First-principles data

chromium antimonate (Cmcm, #63) was studied in PET-OMat-S+D3(BJ) (machine-learned potential) (remark: not the ground state), where its minimum optical phonon frequency ω_min at the Γ point (imaginary modes negative) equals 106.9 cm⁻¹.